Within HSEsol, Cs2AgBiBr6 [P4/mmm] is found to have a formation energy per atom of -1.21 eV atom⁻¹.
Within DFT-PBE, cubic VOs3 [#221] is found to have a compression modulus of 339 GPa.
orthorhombic Mg3AsN [#74] was studied in DFT-HSE06, where its calculated energy gap equals 2.28 eV.
Within DFT-r2SCAN, triclinic Li3Fe3Te2O12 [#1] is found to have an atomic volume of 10.4 Å³ per atom.
monoclinic K3YCr2O6 [#12] was studied in r²SCAN+U, where its atomic volume equals 13.3 Å³ per atom.
Within DFT-r2SCAN, cubic Pt3Bi2S2 [#199] is found to have a formation energy per atom of -0.38 eV atom⁻¹.
rhombohedral TlMn3GaO8 [#166] was studied in r²SCAN+rVV10, where its ρ equals 4.95 g/cc, its formation energy with respect to competing phases equals 54 meV atom⁻¹ and its cohesive energy (E_coh) equals 4.87 eV atom⁻¹.
Within DFT-PBE, Heusler GdCu2In is found to have a ρ of 8.82 g/cc, a formation energy with respect to competing phases of 32 meV atom⁻¹, a cohesive energy (E_coh) of 3.57 eV atom⁻¹ and a DOS at E_F of 0.39 per eV per atom.